DFT results

We ran optB88-vdW//rev-vdW-DF2 on the loss of one H atom from adsorbed AlH₂I to the Mo(110) surface, leaving AlHI* and H* (remark: this method puts whole depositions too far uphill; a bond is so stretched that an adsorbate may be little more than its pieces; an adsorbate has partly split) and found that its reaction energy relative to isolated adsorbed species, without coadsorbate interactions is -0.01 eV. We ran r2SCAN+rVV10 on the reaction acetone → C3H5O* + H* (by C-H scission, with the H going to the surface's N) on bare TiN(100) (1.16 nm² cell) (remark: not checked against measurements) and found that its reaction energy with the products still adsorbed and the surface annealed, referenced to the separated reactants is -0.81 eV. When the reaction MoOF4 → MoOF3* + F* on bare Cu(111) (0.88 nm² cell) is calculated with optB88-vdW//r2SCAN+rVV10 (remark: not checked against measurements), the reaction energy with the products still adsorbed and the surface annealed, referenced to the separated reactants is -0.10 eV. We ran HSE06-D3(BJ)//r2SCAN+rVV10 on the reaction O-H* + BuCHCH2 → O-(BuCHCH2·H)* (BuCHCH2 = 1-hexene) on amorphous SiO2 with 4.1 OH per nm² (1.45 nm² cell) (remark: not checked against measurements; one patch of a glass that a learned potential made; the slab has a lower form) and found that its reaction energy with the products still adsorbed and the surface annealed, referenced to the separated reactants is -1.22 eV. We ran r2SCAN+rVV10 on the reaction Hf-O + H2O → Hf-OH + H-O of one molecule with one Hf-O bond in amorphous HfSiO4 (at one 1.98 Å bond picked as typical, with the attacked Hf bonded to 6 O, and the leaving O to 1 Si and 1 Hf at an angle of 134° to the bond) (remark: this method missed its lab check on reaction energies; a learned potential made the glass; other bonds change too; the search is unsure in glasses with a metal; the attacked bond doesn't fully break) and found that its reaction energy relative to the gas-phase molecule and the pristine glass (negative = exothermic) is -0.04 eV. When the ligand transfer F* + SiCl2(CH3)2 → Cl* + SiFCl(CH3)2, which hands Cl to a top Mg atom (originally bonded to 5 F) on (110) MgF₂ (surface area of 1.58 nm² per cell) is calculated with ωB97M-V//r2SCAN+rVV10 (remark: not checked against measurements; the ligand ends on another atom), the reaction energy from the separated reactants to the separated products is -0.13 eV and the desorption energy of the volatile product is 0.83 eV. When the reaction O-H* + Mo(NtBu)2(NMe2)2 → O-Mo(NtBu)(NHtBu)(NMe2)2* (Mo(NtBu)2(NMe2)2 = bis(tert-butylimido)bis(dimethylamido)molybdenum) on hydroxylated m-ZrO₂(1̄11) with 4.5 bridging OH/nm² (A = 1.33 nm² per cell) is calculated with ωB97M-V//r2SCAN+rVV10 (remark: not checked against measurements; the product is barely a minimum), the reaction energy before product desorption, relative to the separated reactants is -2.02 eV. When the loss of one F atom from adsorbed SiHF to the Ru(0001) surface, leaving SiH* and F* is calculated with r2SCAN+rVV10//rev-vdW-DF2 (remark: not checked against measurements; a bond is so stretched that an adsorbate may be little more than its pieces), the reaction energy relative to isolated adsorbed species, without coadsorbate interactions is 1.15 eV. We ran optB88-vdW//rev-vdW-DF2 on the reaction Al(iPr-amd)(CH3)* → Al(iPr-amd)* + CH3* on Al/Co-terminated CoAl(110) (iPr-amd: N,N'-diisopropylacetamidinate) (remark: this method puts whole depositions too far uphill) and found that its reaction energy relative to isolated adsorbed species, without coadsorbate interactions is -0.34 eV. We ran optB88-vdW//rev-vdW-DF2 on the reaction CF3CO* → CF3* + CO* on Rh(111) (remark: not checked against measurements) and found that its reaction energy relative to isolated adsorbed species, without coadsorbate interactions is -0.89 eV. We ran RPBE//rev-vdW-DF2 on the surface reaction NH₂(ads) → NH(ads) + H(ads) on C49-TiSi₂(021) with Si termination (lattice parameters a < c < b) (remark: not checked against measurements) and found that its reaction energy relative to isolated adsorbed species, without coadsorbate interactions is 0.25 eV. We ran r2SCAN+rVV10 on the reaction [C6H13S]* + Mo(CO)6 → [C6H13S]Mo(CO)5* + CO at a full inhibitor layer of hexanethiol (bound by HexSH → C6H13S* + ½ H2; 6.1 per nm²) on bare W(110) (1.48 nm² cell) (remark: not checked against measurements; other bonds change too; the separated products may be too high) and found that its reaction energy from the separated reactants to the separated products is 1.12 eV. We ran r2SCAN+rVV10//rev-vdW-DF2 on PF₂* → PF* + F* on Co/Si-terminated CoSi(100) (remark: not checked against measurements; the slab's lower magnetic state isn't used) and found that its reaction energy relative to isolated adsorbed species, without coadsorbate interactions is -0.29 eV. When the reaction [C4H9S]* + Hf(NEtMe)4 → NEtMe* + [C4H9S]Hf(NEtMe)3 (Hf(NEtMe)4 = tetrakis(ethylmethylamido)hafnium) at a full inhibitor layer of butanethiol (bound by BuSH + OH* → C4H9S* + H2O; 3.3 per nm²) on OH-terminated amorphous HfO₂ (6.7 OH nm⁻²) (A = 1.19 nm² per cell) is calculated with ωB97M-V//r2SCAN+rVV10 (remark: not checked against measurements; one patch of a glass that a learned potential made), the reaction energy before product desorption, relative to the separated reactants is -0.64 eV and the reaction energy from the separated reactants to the separated products is 0.19 eV. When the reaction Si-H* + HfCpCl3 → Si-Cl* + HfH(C5H5)Cl2 (HfCpCl3 = trichloro(cyclopentadienyl)hafnium) on Si(100) (2×1) reconstructed surface with every dimer atom capped by one H (A = 1.18 nm² per cell) is calculated with optB88-vdW//r2SCAN+rVV10 (remark: not checked against measurements), the reaction energy before product desorption, relative to the separated reactants is 0.31 eV, the reaction energy from the separated reactants to the separated products is 0.99 eV and the E_des of the gaseous product is 0.68 eV. We ran rev-vdW-DF2 on the elementary step SiCl₂N(C(CH₃)(NCH₃))(CH₃)* → SiCl₂* + Me-amd* on the silicon-terminated (111) surface of NiSi₂ (Me-amd: N,N'-dimethylacetamidinate) (remark: not checked against measurements) and found that its reaction energy relative to isolated adsorbed species, without coadsorbate interactions is 0.14 eV.